DFT results

am-InGaZnO₄, O atom (bonded to 1 In, 1 Ga and 1 Zn; 3.04 Å from the defect) at an O vacancy with one H 4.2 Å away (charge -1; as H on metal; the missing O was bonded to 2 In, 1 Ga and 1 Zn; the metals nearest to the vacant site are In at 1.6 Å, In at 2.0 Å, Zn at 2.2 Å, Ga at 3.3 Å and Ga at 3.4 Å) / LAK on r²SCAN geometries (remark: such values missed their lab check; a learned potential made the glass; metals trap two of the electrons, and in HSE06 such forms are almost never as stable as charge +1) / quadrupole coupling C_Q of ¹⁷O: 3.82 MHz
(OH₂)_S in free-standing monolayer 2H-MoS₂ / dielectric-dependent range-separated hybrid r²SCAN (remark: the same atoms are lower as another defect; a charge is only barely stable; such values missed their lab check) / transition level above valence band (0/-1): 2.74 eV / transition level below conduction band (0/-1): 0.01 eV / transition level relative to the vacuum level (0/-1): -3.92 eV